Calculated properties

## HfTiCoNi in F-43m
r²SCAN results
C_abs/V of a small sphere in water (400–700 nm): 14 μm²/μm³
C_abs/V of a small sphere in water (700–1350 nm): 6.9 μm²/μm³

## Sc₅Ni₄Rh in P4/mmm
r²SCAN results
C_abs/V of a small sphere in water (400–700 nm): 21 μm²/μm³
C_abs/V of a small sphere in water (700–1350 nm): 7.9 μm²/μm³

## Y₂Rh₄Ga₃ in Cmce
r²SCAN results
C_abs/V of a small sphere in water (400–700 nm): 15 μm²/μm³
C_abs/V of a small sphere in water (700–1350 nm): 4.5 μm²/μm³

## VW₂Mo₂ in C2/m
r²SCAN results
C_abs/V of a small sphere in water (400–700 nm): 10 μm²/μm³
C_abs/V of a small sphere in water (700–1350 nm): 4.0 μm²/μm³